Calculated properties

At the r2SCAN+rVV10 level, Ge2SiC (No. 8) (remark: doubtful: it includes the strain energy of another functional's geometry) shows a formation enthalpy of 0.48 eV atom⁻¹.
According to PBEsol, Co2HfGa2 (I4/mmm) has a formation enthalpy of -0.29 eV atom⁻¹.
At the LDA level, HfZrSiGe (Pm) (remark: doubtful: it includes the strain energy of another functional's geometry) shows a formation enthalpy of -0.89 eV atom⁻¹.
At the RPBE level, CdZnTe2 (No. 156) shows a formation enthalpy of -0.49 eV atom⁻¹.
At the r2SCAN level, Sr2TiSnO6 (Pmm2) (remark: doubtful: it includes the strain energy of another functional's geometry) shows a formation enthalpy of -2.98 eV atom⁻¹.
According to PBE, InPb2BiO6 (No. 225) has a formation enthalpy of -1.02 eV atom⁻¹.
At the PET-OMAD-S (machine-learned potential) level, a sheet of InAsSTe2 shows a formation enthalpy of -0.07 eV atom⁻¹.
At the MACE-MPA-0 (machine-learned potential) level, Pt3NiS4 (R3m) (remark: doubtful: it includes the strain energy of another functional's geometry) shows a formation enthalpy of -0.22 eV atom⁻¹.
At the PBE level, VMoN2 (No. 166) (remark: doubtful: it includes the strain energy of another functional's geometry) shows a formation enthalpy of -0.49 eV atom⁻¹.
According to PET-OMat-S (machine-learned potential), CrWN2 (No. 187) has a formation enthalpy of -0.41 eV atom⁻¹.
According to PET-OMAD-S (machine-learned potential), TiZr2TaSi4 (No. 25) has a formation enthalpy of -0.53 eV atom⁻¹.
At the PBE level, La3V4Ir4 (No. 217) shows a formation enthalpy of -0.37 eV atom⁻¹.
According to PET-MAD-S 1.6 (machine-learned potential), RbAu3S2 (No. 12) has a formation enthalpy of -0.41 eV atom⁻¹.
At the PET-OMAD-S (machine-learned potential) level, TaNbP2 (No. 44) (Imm2 site ordering, fraction of unlike pairs = 17%) shows a formation enthalpy of -1.07 eV atom⁻¹.
According to PBEsol, W6PtAl (No. 200) has a formation enthalpy of -0.07 eV atom⁻¹.
At the PBE level, PdCdP4 (No. 7) (remark: doubtful: it includes the strain energy of another functional's geometry) shows a formation enthalpy of -0.14 eV atom⁻¹.